Computed values

## dissociation of adsorbed Al(N(CH3)2)2Cl into adsorbed Al(N(CH3)2)2 and Cl on Al-terminated Al3Ta(110)
rev-vdW-DF2 results
length of the breaking Al-Cl bond in the transition state: 3.55 Å
ν‡ (magnitude of the imaginary frequency, fixed slab): 27 1/cm
change in forward activation energy on including zero-point energy: -0.04 eV

## dissociation of adsorbed Al(CH3)2Cl2 into adsorbed Al(CH3)2Cl and Cl on the Al/Sc-terminated Al3Sc(111) surface
rev-vdW-DF2 results
length of the breaking Al-Cl bond in the transition state: 2.62 Å
ν‡ (magnitude of the imaginary frequency, fixed slab): 62 1/cm
q_ads(TS), net Bader charge: -0.85 e
change in forward activation energy on including zero-point energy: -0.01 eV